Calculations on an intermediate of the gas-phase reaction Mo(N(CH3)2)4 + cyclo[OSiH2OSiH2] → Mo(OSiH2OSiH2N(CH3)2)(N(CH3)2)3 (singlet, with both the old and the new bonds; second reactant: a molecular model of a siloxane ring of two Si; surface modeled: silica) with ωB97X-V yield a Si–N separation for the bond created by the reaction of 1.98 angstrom and a Mayer bond order of the Si–N bond formed in the reaction of 0.59.

With B3LYP-D4/C-PCM, we obtain for the third transition state for NH3-assisted hydrolysis of the Si–N bond in the silicon nitride cluster model Si(OH)3-NHSi(OH)3 in aqueous solution (3 further explicit waters, etchant at 1 mol/L, associative path; at this point: Si-N breaks) an interatomic distance r(Si-N) for the bond to the departing group of 2.414 angstrom and an imaginary-mode frequency νi (magnitude) of 157 cm⁻¹.

With B3LYP-D4/C-PCM, we obtain for the third transition state in the aqueous cleavage of the Si-N bond of Si(NHSiH3)(NH2)2-NHSiH3 (a cluster model of silicon nitride) by HF2⁻ with NH4⁺ (3 further explicit waters, etchant at 1 mol/L, its parts already together, associative path; at this point: Si-F forms) an interatomic distance r(Si-N) for the bond to the departing group of 1.735 angstrom, an imaginary-mode frequency νi (magnitude) of 79 cm⁻¹, a d(Si–F) of the forming bond of 2.558 angstrom and a ∠(incoming group···central atom–leaving group) of 167 deg.

Calculations on the second intermediate in the aqueous cleavage of the Si-N bond of Si(NHSiH3)F2-NHSiH3 (a cluster model of silicon nitride) by HF with HCl (3 further explicit waters, etchant at 1 mol/L, its parts already together, associative path; at this point: adduct) with B3LYP-D4/C-PCM yield an interatomic distance r(Si-N) for the bond to the departing group of 1.702 angstrom.

Calculations on the first transition state for breaking the Si-N bond between Si(NHSiH3)(NH2)2 and NH2 (SiN cluster model) by HF together with H3PO4 in aqueous solution (3 further explicit waters, etchant at 1 mol/L, its parts already together, associative path; at this point: Si-O forms) with B3LYP-D4/C-PCM yield an interatomic distance r(Si-N) for the bond to the departing group of 1.820 angstrom, an imaginary-mode frequency νi (magnitude) of 103 cm⁻¹, a d(Si–O) of the forming bond of 2.406 angstrom and a ∠(incoming group···central atom–leaving group) of 74 deg.

Calculations on the fourth transition state (TS4) of OH⁻ attack on the Si-N bond of the silicon nitride model cluster Si(NH2)(OH)2-NH2 in water (3 further explicit waters, etchant at 1 mol/L, associative path; at this point: Si-N breaks) with B3LYP-D4/C-PCM yield an interatomic distance r(Si-N) for the bond to the departing group of 2.365 angstrom and an imaginary-mode frequency νi (magnitude) of 152 cm⁻¹.

With B3LYP-D4/C-PCM, we obtain for the second intermediate in the aqueous cleavage of the Si-N bond of Si(NH2)2(OH)-NHSiH3 (a cluster model of silicon nitride) by HF (no further explicit waters, etchant at 1 mol/L, associative path; at this point: adduct) an interatomic distance r(Si-N) for the bond to the departing group of 2.049 angstrom, a Si-F bond length (entering group) of 1.666 angstrom and an angle between the newly formed bond and the leaving-group bond of 85 deg.

Calculations on the third transition state in the aqueous cleavage of the Si-N bond of Si(NH2)2(OH)-N(SiH3)2 (a cluster model of silicon nitride) by HO2⁻ (keeping its O-O bond) (3 further explicit waters, etchant at 1 mol/L, associative path; at this point: Si-N breaks) with B3LYP-D4/C-PCM yield an interatomic distance r(Si-N) for the bond to the departing group of 2.360 angstrom and an imaginary-mode frequency νi (magnitude) of 152 cm⁻¹.

With B3LYP-D4/C-PCM, we obtain for the first transition state in the aqueous cleavage of the Si-N bond of Si(NH2)(OH)2-N(SiH3)2 (a cluster model of silicon nitride) by OH⁻ with N(CH3)4⁺ (3 further explicit waters, etchant at 1 mol/L, its parts already together, associative path; at this point: Si-O forms) an interatomic distance r(Si-N) for the bond to the departing group of 1.774 angstrom, an imaginary-mode frequency νi (magnitude) of 170 cm⁻¹, a d(Si–O) of the forming bond of 2.404 angstrom and a ∠(incoming group···central atom–leaving group) of 176 deg.

Calculations on the first intermediate of Si-N bond cleavage by HF2⁻ in the silicon nitride cluster model Si(OH)3-NHSiH3 in aqueous solution (2 further explicit waters, etchant at 1 mol/L, associative path; at this point: adduct) with B3LYP-D4/C-PCM yield an interatomic distance r(Si-N) for the bond to the departing group of 1.737 angstrom, a Si-F bond length (entering group) of 1.769 angstrom and an angle between the newly formed bond and the leaving-group bond of 88 deg.

With B3LYP-D4/C-PCM, we obtain for the third transition state in the aqueous cleavage of the Si-N bond of Si(NHSiH3)2(NH2)-NH2 (a cluster model of silicon nitride) by two HF (3 further explicit waters, etchant at 1 mol/L, its parts already together, associative path; at this point: Si-N breaks) an interatomic distance r(Si-N) for the bond to the departing group of 3.000 angstrom and an imaginary-mode frequency νi (magnitude) of 61 cm⁻¹.

With B3LYP-D4/C-PCM, we obtain for the first intermediate in the aqueous cleavage of the Si-N bond of Si(NH2)2(OH)-NHSiH3 (a cluster model of silicon nitride) by F⁻ (4 further explicit waters, etchant at 1 mol/L, associative path; at this point: adduct) an interatomic distance r(Si-N) for the bond to the departing group of 1.751 angstrom, a Si-F bond length (entering group) of 1.818 angstrom and an angle between the newly formed bond and the leaving-group bond of 87 deg.

Calculations on the third transition state in the aqueous cleavage of the Si-N bond of Si(OSiH3)2(NH2)-NHSiH3 (a cluster model of silicon oxynitride) by two HF (3 further explicit waters, etchant at 1 mol/L, its parts already together, associative path; at this point: Si-F forms) with B3LYP-D4/C-PCM yield an interatomic distance r(Si-N) for the bond to the departing group of 1.927 angstrom, an imaginary-mode frequency νi (magnitude) of 63 cm⁻¹, a d(Si–F) of the forming bond of 2.676 angstrom and a ∠(incoming group···central atom–leaving group) of 93 deg.

Calculations on the sixth transition state in the aqueous cleavage of the Si-N bond of Si(NH2)F2-N(SiH3)2 (a cluster model of silicon nitride) by H2PO4⁻ (3 further explicit waters, etchant at 1 mol/L, associative path; at this point: Si-N breaks) with B3LYP-D4/C-PCM yield an interatomic distance r(Si-N) for the bond to the departing group of 2.673 angstrom and an imaginary-mode frequency νi (magnitude) of 58 cm⁻¹.

With B3LYP-D4/C-PCM, we obtain for the first transition state in the aqueous cleavage of the Si-N bond of Si(NHSiH3)(OH)2-NHSiH3 (a cluster model of silicon nitride) by F⁻ with NH4⁺ (3 further explicit waters, etchant at 1 mol/L, its parts already together, associative path; at this point: Si-F forms) an interatomic distance r(Si-N) for the bond to the departing group of 1.718 angstrom, an imaginary-mode frequency νi (magnitude) of 110 cm⁻¹, a d(Si–F) of the forming bond of 2.278 angstrom and a ∠(incoming group···central atom–leaving group) of 83 deg.

With B3LYP-D4/C-PCM, we obtain for the fourth transition state in the aqueous cleavage of the Si-N bond of Si(OSiH3)3-NHSiH3 (a cluster model of silicon oxynitride) by water (helped by NH3) (3 further explicit waters, etchant at 1 mol/L, associative path; at this point: Si-N breaks) an interatomic distance r(Si-N) for the bond to the departing group of 2.476 angstrom and an imaginary-mode frequency νi (magnitude) of 123 cm⁻¹.

With B3LYP-D4/C-PCM, we obtain for transition state 2 for aqueous-phase rupture of the Si–N bond by H₂O with H3PO4 assistance in a Si(NH2)3-NH2 cluster representing silicon nitride (3 further explicit waters, etchant at 1 mol/L, associative path; at this point: 2 H transfers) an interatomic distance r(Si-N) for the bond to the departing group of 1.985 angstrom and an imaginary-mode frequency νi (magnitude) of 713 cm⁻¹.

With B3LYP-D4/C-PCM, we obtain for the first intermediate in the aqueous cleavage of the Si-N bond of Si(OH)3-NHSi(NH2)3 (a cluster model of silicon nitride) by water (3 further explicit waters, in pure water, associative path; at this point: adduct) an interatomic distance r(Si-N) for the bond to the departing group of 1.754 angstrom.

Calculations on the third transition state in the aqueous cleavage of the Si-N bond of Si(OH)2F-NHSiH3 (a cluster model of silicon nitride) by OH⁻ with N(CH3)4⁺ (3 further explicit waters, etchant at 1 mol/L, its parts already together, associative path; at this point: H transfer) with B3LYP-D4/C-PCM yield an interatomic distance r(Si-N) for the bond to the departing group of 2.051 angstrom and an imaginary-mode frequency νi (magnitude) of 707 cm⁻¹.

With B3LYP-D4/C-PCM, we obtain for the TS2 structure on the Si–N cleavage pathway of SiF3-NHBH2 (a molecular model of SiBN) reacting with H3PO4 in water (3 further explicit waters, etchant at 1 mol/L, associative path; at this point: H transfer) an interatomic distance r(Si-N) for the bond to the departing group of 1.880 angstrom and an imaginary-mode frequency νi (magnitude) of 1044 cm⁻¹.

With B3LYP-D4/C-PCM, we obtain for the SiF3-NHSi(CH3)3 cluster model of SiCN at the fourth transition state of its aqueous Si-N bond cleavage by OH⁻ (3 further explicit waters, etchant at 1 mol/L, associative path; at this point: Si-N breaks) an interatomic distance r(Si-N) for the bond to the departing group of 2.625 angstrom and an imaginary-mode frequency νi (magnitude) of 72 cm⁻¹.

Calculations on the fourth intermediate in the aqueous cleavage of the Si-N bond of Si(NH2)3-N(SiH3)2 (a cluster model of silicon nitride) by HF with H3PO4 (3 further explicit waters, etchant at 1 mol/L, its parts already together, associative path; at this point: adduct) with B3LYP-D4/C-PCM yield an interatomic distance r(Si-N) for the bond to the departing group of 1.725 angstrom, a Si-O bond length (entering group) of 1.639 angstrom and an angle between the newly formed bond and the leaving-group bond of 115 deg.

Calculations on the first intermediate in the aqueous cleavage of the Si-N bond of SiF2-NH in the ring SiF2NH(SiH2NH) (a cluster model of silicon nitride) by H3PO4 (3 further explicit waters, etchant at 1 mol/L, associative path; at this point: adduct) with B3LYP-D4/C-PCM yield an interatomic distance r(Si-N) for the bond to the departing group of 1.768 angstrom, a Si-O bond length (entering group) of 1.943 angstrom and an angle between the newly formed bond and the leaving-group bond of 86 deg.

Calculations on the second transition state in the aqueous cleavage of the Si-N bond of Si(OSi(OH)3)(OH)2-NHSiH3 (a cluster model of nitride with silica on it) by H2PO4⁻ (3 further explicit waters, etchant at 1 mol/L, associative path; at this point: Si-N breaks) with B3LYP-D4/C-PCM yield an interatomic distance r(Si-N) for the bond to the departing group of 2.482 angstrom and an imaginary-mode frequency νi (magnitude) of 142 cm⁻¹.